Computed values

scheelite lanthanum niobate, (001) surface plane, 8.6 Å slab
functional: HSE06@PBE
ionization energy: 8.0 eV

calcium diantimonide [Cmcm, no. 63], (100) surface plane, 4.6 Å slab
functional: DFT-r2SCAN
ionization energy: 3.9 eV

ferroelectric lithium niobate [R3c, no. 161], (11-20) surface plane, 5.1 Å slab
functional: optB88-vdW
ionization energy: 6.6 eV

Mo2S3Se [Cm, no. 8], 2D sheet, 1 layer thick
functional: r2SCAN+rVV10
remark: doubtful
ionization energy: 6.2 eV

gamma-indium monoselenide [R3m, no. 160], 2D sheet, 1 layer thick
functional: HSE06@PBE
ionization energy: 6.4 eV

lithium iodide, (001)-cut slab, thickness ~15 Å, Na replacing the outermost Li atoms
functional: DFT-PBE
ionization energy: 5.7 eV

α-quartz GeO2 [P3221], (0001) surface, 7.7 Å film
functional: DFT (LDA)
ionization energy: 8.4 eV

Sn2GeSi [R3m, no. 160], (11-20) surface plane, film thickness: 4.2 Å, termination: H
functional: DFT-r2SCAN
ionization energy: 5.1 eV

boron arsenide [P6_3/mmc, no. 194], 2D sheet, 1 layer thick
functional: r2SCAN+rVV10
ionization energy: 5.1 eV

rock-salt KCl [Fm-3m], (001) surface, 15.6 Å film
functional: PBE+D3(BJ)
ionization energy: 6.2 eV
measured: KCl (Fm-3m): ionisation energy 8.72 eV (photoelectric threshold)

GaAlNAs [P3m1, no. 156], (11-20) surface plane, 3.5 Å slab
functional: DFT (LDA)
ionization energy: 5.5 eV

SbPbAsO6 [P312, no. 149], (11-20) surface plane, 7.8 Å slab
functional: DFT-PBE
ionization energy: 7.2 eV